Simulation summary

Q: What does r2SCAN+rVV10 give for the band of the bend of OH bonded to Al (mixed with the Al-O stretch of OH bonded to Al; the higher in wavenumber of 2 such; one mode per cell) at the reacting site after the step O-H* + MoO2Cl2 → O-MoO2Cl* + HCl on AlN(10-10), with one OH on each top Al and one H on each top N (0.9 nm² cell) (remark: the product may have lower forms)?
A: The contribution of the assigned motion to the band is 43 %.

Task: estimate the LAK on r2SCAN geometries result for an O atom (bonded to 2 In and 1 Ga; 2.67 Å from the defect) at interstitial H (charge +1; as a hydroxyl; nearest metals In at 2.5 Å, In at 2.7 Å, Ga at 2.7 Å, In at 2.7 Å and In at 2.9 Å) in a-InGaO (In:Ga = 2:1) (remark: such values missed their lab check; a learned potential made the glass).
Answer: C_Q(¹⁷O) 4.91 MHz

Q: What does PBEsol ΔSCF on r2SCAN+rVV10 geometries give for an I atom (bonded to 3 W of the surface) of reacted HI (split into I (on W) and H (on W)) on bare (110)-oriented tungsten surface (θ = 0.88 nm⁻²) (remark: its lab check passed, but had no case like this; other products may be lower)?
A: The I 3d5/2 binding energy (referenced to the Fermi level, calibrated to one measured line) is 620.32 eV.

Task: estimate the DFT-HSE06 result for interstitial H in amorphous In2O3 (in cells of 150 atoms) (150-atom model no. 1, EF = E_CBM, chemical potential from ½H2) (remark: a learned potential made the glass; not checked against measurements; includes a lasting rearrangement of the glass).
Answer: minimum formation energy across sites in the -1 charge state (O–H configuration with two electrons trapped nearby) 0.04 eV